DFT results

| Formula | Space group | System | Functional | Work function [eV] |
|---|---|---|---|---|
| TaNiBe | P4/nmm | (001) surface | r²SCAN | 3.97 |